{"compound": "CH₄ adsorbed on the Ir (211) facet", "method": "rev-vdW-DF2", "zero-point energy change on adsorption [eV]": 0.01, "net Bader charge on the adsorbate [e]": 0.07, "work function change on adsorption (one adsorbate per 1.09 nm²) [eV]": -0.51, "highest harmonic wavenumber of the adsorbate [cm-1]": 3076}
{"compound": "HF adsorbed on the Si-terminated C54 TiSi₂(111) surface", "method": "rev-vdW-DF2", "zero-point energy change on adsorption [eV]": 0.03, "net Bader charge on the adsorbate [e]": -0.09, "work function change on adsorption (one adsorbate per 1.36 nm²) [eV]": 0.35, "highest harmonic wavenumber of the adsorbate [cm-1]": 3567}
{"compound": "CH3I adsorbed on Si-terminated TiSi(210) (axes b < c < a)", "method": "rev-vdW-DF2", "zero-point energy change on adsorption [eV]": 0.01, "net Bader charge on the adsorbate [e]": -0.03, "work function change on adsorption (one adsorbate per 0.97 nm²) [eV]": -0.63, "highest harmonic wavenumber of the adsorbate [cm-1]": 3101}
{"compound": "surface-bound CH₃NCH₂ on silicon-terminated TaSi₂(101̄2)", "method": "rev-vdW-DF2", "zero-point energy change on adsorption [eV]": 0.07, "net Bader charge on the adsorbate [e]": -1.32, "work function change on adsorption (one adsorbate per 1.53 nm²) [eV]": -0.41, "highest harmonic wavenumber of the adsorbate [cm-1]": 3002}
{"compound": "cyclo[C(CHCH₂)CHCHCHCHCH] surface species on molybdenum (110)", "method": "rev-vdW-DF2", "zero-point energy change on adsorption [eV]": -0.12, "net Bader charge on the adsorbate [e]": -1.38, "work function change on adsorption (one adsorbate per 1.12 nm²) [eV]": -0.83, "highest harmonic wavenumber of the adsorbate [cm-1]": 3069}
{"compound": "AlHI₂ adsorbed on the Cu (111) facet", "method": "rev-vdW-DF2", "zero-point energy change on adsorption [eV]": 0, "net Bader charge on the adsorbate [e]": 0.22, "work function change on adsorption (one adsorbate per 0.9 nm²) [eV]": -0.22, "highest harmonic wavenumber of the adsorbate [cm-1]": 1870}
{"compound": "Al(N(CH3)2)3 adsorbed on Al/Ni-terminated NiAl(110)", "method": "rev-vdW-DF2", "zero-point energy change on adsorption [eV]": 0.04, "net Bader charge on the adsorbate [e]": -0.28, "work function change on adsorption (one adsorbate per 1.64 nm²) [eV]": -0.68, "highest harmonic wavenumber of the adsorbate [cm-1]": 3008}
{"compound": "AlCl₃ on the mixed aluminum/iridium-terminated IrAl (110) surface", "method": "rev-vdW-DF2", "zero-point energy change on adsorption [eV]": 0.02, "net Bader charge on the adsorbate [e]": -0.06, "work function change on adsorption (one adsorbate per 1.02 nm²) [eV]": 0.59, "highest harmonic wavenumber of the adsorbate [cm-1]": 522}
{"compound": "surface-bound CH₃OH on aluminum-terminated Al₃Ta(110)", "method": "rev-vdW-DF2", "zero-point energy change on adsorption [eV]": 0.05, "net Bader charge on the adsorbate [e]": -0.13, "work function change on adsorption (one adsorbate per 1.4 nm²) [eV]": -0.53, "highest harmonic wavenumber of the adsorbate [cm-1]": 3377}
{"compound": "AlF3 adsorbed on Ru(0001)", "method": "rev-vdW-DF2", "zero-point energy change on adsorption [eV]": 0.02, "net Bader charge on the adsorbate [e]": -0.11, "work function change on adsorption (one adsorbate per 1.02 nm²) [eV]": 0.76, "highest harmonic wavenumber of the adsorbate [cm-1]": 826}
{"compound": "SiH₃CH₃ on the mixed cobalt/silicon-terminated CoSi (100) surface", "method": "rev-vdW-DF2", "zero-point energy change on adsorption [eV]": -0.01, "net Bader charge on the adsorbate [e]": -0.14, "work function change on adsorption (one adsorbate per 1.17 nm²) [eV]": -0.39, "highest harmonic wavenumber of the adsorbate [cm-1]": 3027}
{"compound": "Al(CH3)3 adsorbed on Al/Co-terminated CoAl(110)", "method": "rev-vdW-DF2", "remark": "some starts fell apart, so it may be short-lived", "zero-point energy change on adsorption [eV]": 0.05, "net Bader charge on the adsorbate [e]": 0.04, "work function change on adsorption (one adsorbate per 0.91 nm²) [eV]": -0.71, "highest harmonic wavenumber of the adsorbate [cm-1]": 3005}
{"compound": "O₂ adsorbed on CsCl-type RuSi(110) with Ru/Si termination", "method": "rev-vdW-DF2", "zero-point energy change on adsorption [eV]": 0.03, "net Bader charge on the adsorbate [e]": -1.30, "work function change on adsorption (one adsorbate per 0.97 nm²) [eV]": 0.32, "highest harmonic wavenumber of the adsorbate [cm-1]": 564}
{"compound": "Al(CH3)2Cl adsorbed on Rh(211)", "method": "rev-vdW-DF2", "remark": "some starts fell apart, so it may be short-lived", "zero-point energy change on adsorption [eV]": 0.01, "net Bader charge on the adsorbate [e]": 0.51, "work function change on adsorption (one adsorbate per 1.07 nm²) [eV]": -0.17, "highest harmonic wavenumber of the adsorbate [cm-1]": 3016}
{"compound": "SiBr₂ surface species on an MoSi₂(112) slab (tetragonal, Si-terminated)", "method": "rev-vdW-DF2", "zero-point energy change on adsorption [eV]": 0.04, "net Bader charge on the adsorbate [e]": -0.14, "work function change on adsorption (one adsorbate per 1.24 nm²) [eV]": 0.32, "highest harmonic wavenumber of the adsorbate [cm-1]": 434}
{"compound": "C₂H₆ adsorbed on the W (110) facet", "method": "rev-vdW-DF2", "zero-point energy change on adsorption [eV]": -0.01, "net Bader charge on the adsorbate [e]": -0.04, "work function change on adsorption (one adsorbate per 1.14 nm²) [eV]": -0.34, "highest harmonic wavenumber of the adsorbate [cm-1]": 3016}
{"compound": "surface-bound CH₂NH on aluminum-terminated Al₃Ti(110)", "method": "rev-vdW-DF2", "zero-point energy change on adsorption [eV]": 0.07, "work function change on adsorption (one adsorbate per 1.4 nm²) [eV]": -0.13, "highest harmonic wavenumber of the adsorbate [cm-1]": 3307}
{"compound": "Pt(PF₃)₄ adsorbate on PtSi(011) with Si termination, indexed with axes b < a < c", "method": "rev-vdW-DF2", "zero-point energy change on adsorption [eV]": 0.01, "net Bader charge on the adsorbate [e]": -0.09, "work function change on adsorption (one adsorbate per 1.58 nm²) [eV]": -0.05, "highest harmonic wavenumber of the adsorbate [cm-1]": 887}